gas-phase reaction e + ReCl2 → ReCl + Cl⁺ + 2e
functional: CCSD(T)//ωB97X-D3(BJ)
remark: not checked against measurements; a ground state's spin is unsure
thermochemical threshold energy at 0 K: 17.32 eV

Al3Sc in Pm-3m, free-standing 0.72 nm thick (110) film, 5 atomic layers, both faces Al-terminated, with 4.2 Cl atoms/nm² adsorbed in an ordered layer on the top face
functional: PBEsol on rescaled r2SCAN geometries
remark: this method missed its lab check on elements' work functions
work function (mean of the top and bottom faces): 4.21 eV

Al-doped SrHfO3 perovskite with 1 Al on Hf sites and 1 interstitial hydrogen per 8 f.u., relaxed to zero stress, lowest-energy configuration sampled, SG P1
functional: PBEsol
remark: not checked against measurements
lowest zone-center optical phonon (41-atom cell, no LO-TO splitting): 51 cm-1
highest zone-center optical phonon (41-atom cell, no LO-TO splitting): 2746 cm-1

Si3H8* dissociation to SiH3SiH2SiH2* + H* over the Ru/Si-terminated CsCl-type RuSi(110) slab
functional: harmonic transition-state theory on optB88-vdW//rev-vdW-DF2
remark: the same calculation in rev-vdW-DF2 missed its lab check on barriers; the surface itself rearranges; it probably has a faster way to split
log10 of the reaction probability per collision from the gas (300 °C): 0.0

tetragonal Al2Cu in I4/mcm, #140, one S atom captured by the Cu monovacancy
functional: r²SCAN
remark: not checked against measurements
log10 of the vacancies per host atom needed to trap half of the S (100 °C): -9.1
log10 of the vacancies per host atom needed to trap half of the S (400 °C): -5.8
log10 of the vacancies per host atom needed to trap half of the S (800 °C): -4.3

gas-phase ion-pair formation e⁻ + RuMe(CO)2 → Ru(CO)2⁺ + CH3⁻ + e⁻
functional: ωB97M-V//ωB97X-D3(BJ)
remark: not checked against measurements
thermochemical threshold energy at 0 K: 9.46 eV

Ruddlesden-Popper phase Ca3Zr2O7, (001) film at 0% biaxial strain, space group Cmc21
functional: LDA
remark: not checked against measurements
computed band gap: 4.0 eV

gas-phase electron-impact dissociative ionization Ni(O2CH) + e⁻ → Ni⁺ + O2CH + 2e⁻
functional: ωB97M-V//ωB97X-D3(BJ)
remark: not checked against measurements
thermochemical threshold energy at 0 K: 11.72 eV

aqueous Ge(SiH3)(OH)2-SiH3 + HF2⁻ reaction (Ge–Si cleavage, SiGe cluster model), with 4 extra water molecules treated explicitly, 1 mol L⁻¹ etchant, direct pathway involving no adduct
functional: ωB97M-V/SMD//B3LYP-D4
remark: this method missed its lab check; the change with temperature is unreliable; ωB97M-V's barriers for Ge and SiGe are far above those from measured etch rates
Gibbs energy barrier at 80 °C (largest rise from the reactants or any minimum reached first): 144.6 kJ/mol
log10 of the Eyring rate per bond in s⁻¹ (80 °C, 1 mol/L of etchant): -8.5

an isolated pair of neutral Mn atoms, lowest electronic state found, relative to the separate atoms
functional: scalar-relativistic ωB97M-V
remark: not checked against measurements
interaction energy (1.1 Å apart): 31.47 eV
interaction energy (1.2 Å apart): 18.06 eV
interaction energy (1.3 Å apart): 10.99 eV
interaction energy (1.4 Å apart): 7.606 eV
interaction energy (1.5 Å apart): 6.289 eV
interaction energy (1.6 Å apart): 5.275 eV

rock salt MgO, phosphorus-for-magnesium substitution, defect charge +3, conc. 1E20 cm-3, temp. 300 K, relaxation-time approx., w/o free-carrier scattering
functional: HSE06 (partly with r2SCAN force constants) + T-matrix and Boltzmann transport
remark: the same calculation in r2SCAN missed its lab check on dopants that give free carriers; the defect's scattering is probably a little low
phonon frequency (below which 50% of the heat is carried): 5.4 THz
phonon mean free path (below which 50% of the heat is carried): 40 nm

bare Ru(10-10) slab, reaction HfCl4 → HfCl3* + Cl*, supercell area 0.92 nm², p_gas = 10 Pa
functional: transition-state theory on r2SCAN+rVV10
remark: this method missed its lab check on sticking probabilities; r2SCAN+rVV10's magnetism here may be an artefact; the product can fall back, so it assumes a further step that takes 1 s
log10 of the net rate per site in s⁻¹, ignoring competing reactions (150 °C): -1.7
log10 of the net rate per site in s⁻¹, ignoring competing reactions (250 °C): -1.2
log10 of the net rate per site in s⁻¹, ignoring competing reactions (350 °C): -1.0
log10 of the net rate per site in s⁻¹, ignoring competing reactions (450 °C): -0.7